Simulation summary

LAK on r²SCAN geometries gives an In atom (bonded to 6 O; 3.90 Å from the defect) at an O vacancy holding one H (charge +1; as H on metal; the missing O was bonded to 1 In, 1 Ga and 1 Zn; nearest metals In at 1.7 Å, Ga at 2.1 Å, Zn at 2.2 Å, Zn at 2.8 Å and Ga at 3.0 Å) in a-InGaZnO4 obtained at a quenching rate of 3 K ps⁻¹ (remark: such values missed their lab check, which had only other elements; a learned potential made the glass) a quadrupole coupling C_Q of ¹¹⁵In of 160 MHz. HSE06 on r²SCAN geometries predicts that an In atom (bonded to 5 O; 3.90 Å from the defect) at interstitial H (charge -1; as a hydroxyl; nearest metals In at 2.3 Å, Zn at 2.4 Å, In at 2.6 Å, In at 2.7 Å and In at 3.4 Å) in amorphous InGaZnO_x (In/Ga/Zn molar ratio 4/1/1) (remark: such values missed their lab check, which had only other elements; a learned potential made the glass; it may ionize in a larger cell; metals trap two of the electrons, and in HSE06 such forms are almost never as stable as charge +1; includes a lasting rearrangement of the glass) has a quadrupole coupling C_Q of ¹¹⁵In of -217 MHz. HSE06 on r²SCAN geometries gives an In atom (bonded to 6 O at 2.07 to 2.22 Å) in amorphous In-Ga oxide (In:Ga = 1:1) (defect-free, quenched sample 3) (remark: such values missed their lab check, which had only other elements; a learned potential made the glass) a quadrupole coupling C_Q of ¹¹⁵In of 168 MHz. HSE06 on r²SCAN geometries gives an In atom (bonded to 5 O and 1 H; to 5 O without the defect; 2.00 Å from the defect) at interstitial H (charge -1; as H on metal; nearest metals In at 1.7 Å, In at 2.0 Å, In at 3.0 Å, In at 3.1 Å and In at 3.1 Å) in am-In2O3 (remark: such values missed their lab check, which had only other elements; a learned potential made the glass; usually not the lowest form at this charge; includes a lasting rearrangement of the glass) a quadrupole coupling C_Q of ¹¹⁵In of 207 MHz. r²SCAN with semicore states gives an In atom (bonded to 6 O at 2.14 to 2.26 Å) (the lower in coupling of 2 such) in amorphous InGaZnO_x (In/Ga/Zn molar ratio 2/1/1) (non-defective cell, melt-quench realization 3) (remark: such values missed their lab check, which had only other elements; a learned potential made the glass) a quadrupole coupling C_Q of ¹¹⁵In of -142 MHz. HSE06 on r²SCAN geometries predicts that an In atom (bonded to 5 O at 2.04 to 2.24 Å) in amorphous InGaZnO_x (In/Ga/Zn molar ratio 5/1/6) (non-defective cell, melt-quench realization 3) (remark: such values missed their lab check, which had only other elements; a learned potential made the glass) has a quadrupole coupling C_Q of ¹¹⁵In of -155 MHz. LAK on r²SCAN geometries gives an In atom (bonded to 5 O at 2.00 to 2.42 Å) in amorphous InZnO_x (In/Zn = 1/1) (non-defective cell, melt-quench realization 3) (remark: such values missed their lab check, which had only other elements; a learned potential made the glass) a quadrupole coupling C_Q of ¹¹⁵In of -295 MHz. HSE06 on r²SCAN geometries gives an In atom (bonded to 6 O; 3.63 Å from the defect) at an O vacancy (charge 0; the missing O was bonded to 3 In; nearest metals In at 1.8 Å, In at 2.3 Å, In at 2.3 Å, In at 3.1 Å and In at 3.6 Å) in amorphous InGaZnO_x (In/Ga/Zn molar ratio 10/1/1) (remark: such values missed their lab check, which had only other elements; a learned potential made the glass; it may ionize in a larger cell) a quadrupole coupling C_Q of ¹¹⁵In of -239 MHz. HSE06 on r²SCAN geometries predicts that an In atom (bonded to 4 O; to 5 O without the defect; 2.03 Å from the defect) at an O vacancy holding one H (charge -1; as H on metal; the missing O was bonded to 1 In, 1 Ga and 2 Zn; nearest metals Zn at 1.6 Å, In at 2.0 Å, In at 2.2 Å, Zn at 2.3 Å and Ga at 3.0 Å) in amorphous InGaZnO_x (In/Ga/Zn molar ratio 4/2/3) (remark: such values missed their lab check, which had only other elements; a learned potential made the glass; it may ionize in a larger cell; metals trap two of the electrons, and in HSE06 such forms are almost never as stable as charge +1) has a quadrupole coupling C_Q of ¹¹⁵In of -81 MHz. r2SCAN gives an In atom (bonded to 6 O; 2.76 Å from the defect) at interstitial H (charge +1; as a hydroxyl; nearest metals Zn at 2.4 Å, Zn at 2.6 Å, In at 2.7 Å, In at 2.7 Å and In at 2.8 Å) in amorphous InGaZnO_x (In/Ga/Zn molar ratio 2/2/1) (remark: such values missed their lab check, which had only other elements; a learned potential made the glass; the sign means little, as η is near 1) a quadrupole coupling C_Q of ¹¹⁵In of 97 MHz and a field-gradient asymmetry η of 0.99. r2SCAN predicts that an In atom (bonded to 6 O at 2.07 to 2.37 Å) in amorphous In-Ga-Zn oxide (In:Ga:Zn = 3:1:2) (defect-free, quenched sample 1) (remark: such values missed their lab check, which had only other elements; a learned potential made the glass) has a quadrupole coupling C_Q of ¹¹⁵In of 219 MHz and a field-gradient asymmetry η of 0.88. r2SCAN gives an In atom (bonded to 5 O; to 4 O without the defect; 2.67 Å from the defect) at interstitial H (charge +1; as a hydroxyl; nearest metals Zn at 2.5 Å, Zn at 2.5 Å, In at 2.7 Å, Zn at 2.7 Å and In at 3.0 Å) in amorphous InGaZnO_x (In/Ga/Zn molar ratio 2/1/3) (remark: such values missed their lab check, which had only other elements; a learned potential made the glass) a quadrupole coupling C_Q of ¹¹⁵In of -241 MHz and a field-gradient asymmetry η of 0.88.